Simulation summary

AuRbSe [Cmcm], Rb_Au^×, under +1.5% of biaxial strain in the (001) plane, 24-atom cell, from the pure elements; LDA (remark: doubtful: it includes the strain energy of another functional's geometry); formation energy -1.26 eV